{"compound": "am-HfO2 with a surface OH concentration of 6.7 per nm²", "system": "C atom (bonded to 3 H and C; one of 3 alike) of intact adsorbed tBuCOOH, surface coverage 0.84 nm⁻²", "method": "r2SCAN ΔSCF on r2SCAN+rVV10 geometries", "remark": "not checked against measurements; one small patch, and a learned potential made the glass; at best metastable, as a reacted form is lower", "core-level C 1s binding-energy shift (relative to C bonded to 3 H and C in gaseous tBuCOOH, a mean over 3 such atoms) [eV]": -0.97, "initial-state part of the C 1s shift (relative to C bonded to 3 H and C in gaseous tBuCOOH, a mean over 3 such atoms) [eV]": 0.25, "final-state (screening) part of the C 1s shift (relative to C bonded to 3 H and C in gaseous tBuCOOH, a mean over 3 such atoms) [eV]": -1.22}
{"compound": "uncovered (111) face of copper", "system": "C atom (in C5H4; bonded to H and 2 C, and to Cu of the surface; one of 4 alike) of the adsorbed product of the step C5H5* → C5H4* + H* (earlier: Cp is adsorbed alone), surface coverage 1.14 nm⁻²", "method": "PBEsol ΔSCF on r2SCAN+rVV10 geometries", "remark": "not checked against measurements; the product may have lower forms", "core-level C 1s binding-energy shift (relative to C bonded to H and 2 C in gaseous CpH, C-C 1.35 to 1.46 Å, after adding the adsorbate-free surface's work function) [eV]": -1.77}
{"compound": "clean TiN(100)", "system": "C atom (in C4H10N; bonded to 2 H, N and C; one of 2 alike) of the adsorbed product of the step Ta(NtBu)(NEt2)3 → Ta(NtBu)(NEt2)2* + NEt2*, surface coverage 0.86 nm⁻²", "method": "PBEsol ΔSCF on r2SCAN+rVV10 geometries", "remark": "not checked against measurements; the product may have lower forms; the hole is probably overscreened in this small cell", "core-level C 1s binding-energy shift (relative to C bonded to 2 H, N and C in gaseous Ta(NtBu)(NEt2)3, a mean over 6 such atoms, after adding the adsorbate-free surface's work function) [eV]": -1.70}
{"compound": "anatase TiO2(001) hydroxylated to 4.7 terminal OH groups/nm²", "system": "C atom (in C9H24N3Ti; bonded to 3 H and N; one of 3 alike) of the adsorbed product of the step O-H* + Ti(NEtMe)4 → O-Ti(NEtMe)3* + HNEtMe, surface coverage 0.78 nm⁻²", "method": "r2SCAN ΔSCF on r2SCAN+rVV10 geometries", "remark": "not checked against measurements; the real surface's full reconstruction is left out; the product may have lower forms", "core-level C 1s binding-energy shift (relative to C bonded to 3 H and N in gaseous Ti(NEtMe)4, a mean over 4 such atoms) [eV]": -0.30, "initial-state part of the C 1s shift (relative to C bonded to 3 H and N in gaseous Ti(NEtMe)4, a mean over 4 such atoms) [eV]": 0.66, "final-state (screening) part of the C 1s shift (relative to C bonded to 3 H and N in gaseous Ti(NEtMe)4, a mean over 4 such atoms) [eV]": -0.96}
{"compound": "hydroxylated bixbyite In2O3(111) surface with 3.4 bridging OH groups per nm²", "system": "C atom (in C5HF6O2; bonded to 3 F and C; C-F 1.33 to 1.37 Å, C-C 1.54 Å) of reacted hexafluoroacetylacetone (enol) (split into C5HF6O2 (on In) and H (on O)), surface coverage 0.56 nm⁻²", "method": "HSE06 ΔSCF on r2SCAN+rVV10 geometries", "remark": "not checked against measurements; other products may be lower; less sure, as electrons probably drifted into a level that the hole pulls down", "C 1s binding energy shift relative to gas-phase Hhfac (C bonded to 3 F and C, at 1.32, 1.34, 1.35 and 1.54 Å from its heavy neighbors) [eV]": -1.69}
{"compound": "dimerized Si(100) (2×1) with a monolayer of Cl, one on each dimer atom", "system": "C atom (in CH3; bonded to 3 H, and to Si of the surface) of reacted AlHMe2 (split into CH4AlCl (with Cl from the slab, on Cl) and CH3 (on Si)), surface coverage 0.85 nm⁻²", "method": "HSE06 ΔSCF on r2SCAN+rVV10 geometries", "remark": "not checked against measurements; other products may be lower", "core-level C 1s binding-energy shift (relative to C bonded to 3 H and Al in gaseous AlHMe2) [eV]": -0.60}
{"compound": "am-Ta2O5 with a surface OH concentration of 4.7 per nm²", "system": "C atom (in C6H18N3Zr; bonded to 3 H and N; one of 6 alike) of the adsorbed product of the step O-H* + Zr(NMe2)4 → O-Zr(NMe2)3* + HNMe2, surface coverage 0.79 nm⁻²", "method": "PBEsol ΔSCF on r2SCAN+rVV10 geometries", "remark": "not checked against measurements; one small patch, and a learned potential made the glass; the surface is metastable, as it has a lower form; the product may have lower forms", "C 1s core-level binding-energy shift relative to C bonded to 3 H and N in gaseous Zr(NMe2)4, averaged over 8 such atoms [eV]": -0.77}
{"compound": "(101) face of alpha-cristobalite SiO2 carrying 4.9 hydroxyls per square nanometre as single silanols", "system": "C atom (bonded to 3 C and Al; one of 3 alike) of intact adsorbed Al(tBu)3, surface coverage 0.61 nm⁻²", "method": "HSE06 ΔSCF on r2SCAN+rVV10 geometries", "remark": "not checked against measurements", "core-level C 1s binding-energy shift (relative to C bonded to 3 C and Al in gaseous Al(tBu)3) [eV]": -0.82}
{"compound": "bare Rh(111)", "system": "C atom (in C4H10NSi; bonded to 2 H, N and C; one of 2 alike) of reacted SiH3(NEt2) (split into C4H10NSi (on Rh) and 3 × H (on Rh)), coverage 1.01 per nm²", "method": "r2SCAN ΔSCF on r2SCAN+rVV10 geometries", "remark": "not checked against measurements; other products may be lower; the hole is probably overscreened in this small cell", "core-level C 1s binding-energy shift (relative to C bonded to 2 H, N and C in gaseous SiH3(NEt2), after adding the adsorbate-free surface's work function) [eV]": -0.62, "final-state (screening) part of the C 1s shift (relative to C bonded to 2 H, N and C in gaseous SiH3(NEt2), after adding the adsorbate-free surface's work function) [eV]": -1.67}
{"compound": "bare monoclinic ZrO2(-111)", "system": "C atom (bonded to 3 H and N; C-N 1.45 Å; one of 7 alike) of intact adsorbed Zr(NMe2)4, coverage 0.75 per nm²", "method": "r2SCAN ΔSCF on r2SCAN+rVV10 geometries", "remark": "not checked against measurements; at best metastable, as a reacted form is lower", "C 1s core-level binding-energy shift relative to C bonded to 3 H and N in gaseous Zr(NMe2)4, averaged over 8 such atoms [eV]": -0.42, "initial-state part of the C 1s shift (relative to C bonded to 3 H and N in gaseous Zr(NMe2)4, a mean over 8 such atoms) [eV]": 0.53, "relaxation (final-state) contribution to the C 1s core-level shift relative to C bonded to 3 H and N in gaseous Zr[N(CH3)2]4, mean over 8 such atoms [eV]": -0.95}
{"compound": "adsorbate-free cubic-phase TaN(100) with structural distortion", "system": "C atom (bonded to 2 H and 2 C; 2.7 Å above the adsorbate-free surface's top heavy atom) of intact adsorbed Ru(EtCp)2, surface coverage 0.65 nm⁻²", "method": "RPBE ΔSCF on r2SCAN+rVV10 geometries", "remark": "not checked against measurements; the thin slab distorts; the surface is metastable, as it has a lower form; a lower magnetic state wasn't used; partly dissociated, with a bond stretched by over 18%; the slab is probably too thin, so it may be 0.4 eV off; a bond of the surface opens", "core-level C 1s binding-energy shift (relative to C bonded to 2 H and 2 C in gaseous Ru(EtCp)2, after adding the adsorbate-free surface's work function) [eV]": -1.62}
{"compound": "bare GaAs(110)", "system": "C atom (bonded to 3 C) of intact adsorbed Pt(MeCp)Me3, coverage 0.74 per nm²", "method": "r2SCAN ΔSCF on r2SCAN+rVV10 geometries", "remark": "not checked against measurements; partly dissociated, with a bond stretched by over 18%", "core-level C 1s binding-energy shift (relative to C bonded to 3 C and Pt in gaseous Pt(MeCp)Me3) [eV]": -1.30, "initial-state part of the C 1s shift (relative to C bonded to 3 C and Pt in gaseous Pt(MeCp)Me3) [eV]": 0.34, "final-state (screening) part of the C 1s shift (relative to C bonded to 3 C and Pt in gaseous Pt(MeCp)Me3) [eV]": -1.64}